Computed values

Crystal  Case  Method  Quadrupole coupling eQVzz/h of ¹⁴N [MHz]  Net spin on the atom (in its Voronoi cell) [electrons]
beta-Si3N4  C in an interstitial position (C_i), charge +3, spin 1/2, about Cs symmetry, nucleus: N with 1 C at 1.41 Å and 2 Si at 1.73 Å, 1.41 Å from the atom with the most spin  r²SCAN on HSE06 geometries  2.48  0.131
AlN  C substituting for Al (CAl), charge +2, spin 1/2, about Cs symmetry, nucleus: N with 3 Al at 1.88 to 1.90 Å, with the most spin  r²SCAN on HSE06 geometries  5.67  0.807
GaN  H-vacancy pair (H_i–v_Ga), charge 0, spin 1, about Cs symmetry, nucleus: N with 3 Ga at 1.88 to 1.89 Å, 3.41 Å from the atom with the most spin  r²SCAN on HSE06 geometries  -0.58  0.186